DFT results

formula, space group, case, method, surface energy [J/m²]
H-LaBO3, P21/m, (110) surface, r2SCAN+rVV10, 0.80
tetragonal Li2BaO2(112) slab, "I4/mcm, no. 140", -, r2SCAN meta-GGA, 0.66
rhombohedral La2LuScO6(0001) slab, "R3, no. 146", -, r2SCAN meta-GGA, 1.02
antifluorite potassium hexachloroplatinate(IV), "Fm-3m, no. 225", (111) facet, r2SCAN+rVV10, 0.18